Simulation summary

compound  symmetry  case  method  remark  log10 of the solubility in B atoms per host atom (400 °C)  log10 of the solubility in B atoms per host atom (800 °C)
NbSi$_{2}$  P6$_{2}$22, no. 180  B at an interstitial site, B$_{2}$H$_{6}$/H$_{2}$ atmosphere at 1 bar per gas, in the absence of compound formation  PBEsol on rescaled r²SCAN geometries  not checked against measurements; beyond the dilute limit, so only a formal value  -1.7  0.8